DFT results

1. ScYN2 (scandium yttrium nitride) (space group P4mm): HSE calculated bandgap energy 1.0 eV